First-principles data

Crystal & Space group & System & Method & Remark & Result \\
\hline
cubic TiAl$_{3}$N$_{4}$ & Pm$\bar{3}$m, #221 & - & TASK & - & electronic density of states near the Fermi level (within about 0.2 eV) 0.156 states/eV per atom \\
tetragonal InVO$_{4}$ & I4$_{1}$/a, #88 & - & r2SCAN & doubtful & hole effective mass (harmonic mean over directions) 1.897 mₑ \\
tetragonal NaLuRhSb & P$\bar{4}$2m, #111 & - & PBE0-1/3 & doubtful: it includes the strain energy of another functional's geometry & relative energy vs. F$\bar{4}$3m ordering 170.9 meV atom⁻¹ \\
CoAg2PdIn2 & P3m1 & - & MS-PBEl & - & electronic density of states near the Fermi level (within about 0.2 eV) 0.294 states/eV per atom; spin polarization ratio near the Fermi energy -7.87 %; largest local magnetic moment (spin contribution) 1.852 μ_B \\
pyrochlore Bi$_{2}$Sn$_{2}$O$_{7}$ & Fd$\bar{3}$m, #227 & biaxial ε$_{∥}$ = +1%, (110) plane & DD-r2SCANH & - & calculated E$_{g}$^dir 4.606 eV \\
tetragonal Ti$_{3}$MoCo$_{2}$Cu$_{2}$ & P4mm, #99 & - & WC & - & electronic density of states near the Fermi level (within about 0.2 eV) 0.615 states/eV per atom \\
tetragonal Zr$_{8}$Cu$_{2}$FeNi & P422, #89 & shear strain of +5.4% between the [001] and [110] directions & LDA & - & calculated band gap 0.00 eV \\
V4Fe2NiPtSn4 & I-4 & - & PBEsol & - & C13 115.2 GPa; C33 258.1 GPa; C44 43.68 GPa; Poisson's ratio from the Hill-averaged bulk and shear moduli 0.363; polycrystalline longitudinal sound velocity 5.107 km s⁻¹; polycrystalline shear wave velocity 2.367 km s⁻¹ \\
Ca2OsBiO6 & R-3 & - & PBEsol & doubtful: the cell isn't fully relaxed & largest local magnetic moment (spin contribution) 1.877 μ_B \\
tetragonal RbNa$_{2}$MnO$_{4}$ & I$\bar{4}$, #82 & - & PBEsol & - & average volume per atom 16.8 Å3/atom \\
cubic CoO6Pb2W & - & - & PET-OMat-S (machine-learned potential) & - & Voigt–Reuss–Hill shear modulus 47.84 GPa; isotropic Young's modulus in the Voigt–Reuss–Hill (VRH) scheme 128.7 GPa; C11 183.7 GPa; C12 116.2 GPa; C44 60.41 GPa; Poisson's ratio from the Hill-averaged bulk and shear moduli 0.345 \\
tetragonal PtRhNiAl$_{3}$ & P4mm, #99 & uniaxially strained by -2.4% along [110] & SevenNet-l3i5 (machine-learned potential) & - & average volume per atom 13.5 Å3/atom \\
Mo2NbSnS8 & Amm2 & -0.8% uniaxial strain along [001] & r2SCAN+D3(BJ) & - & unit cell dimension a 12.16 Å; b lattice parameter 6.802 Å; c-axis lattice parameter 11.38 Å; crystal density 4.656 g/cm3; nearest-neighbor distance averaged over all atoms 2.437 Å; minimum first-shell distance around Sn 2.547 Å \\
trigonal Nb$_{2}$C & P$\bar{3}$m1, #164 & - & PBEsol & doubtful & avg. Fermi velocity v$_{F}$ 2.847 10⁵ m/s \\
tetragonal SrScS$_{2}$ & P4/mmm, #123 & - & PBEsol & - & calculated band gap 0.00 eV \\
W3Si5C8 & P3m1 & - & HSE06 & doubtful: it includes the strain energy of another functional's geometry & formation energy per atom 0.23 eV atom⁻¹ \\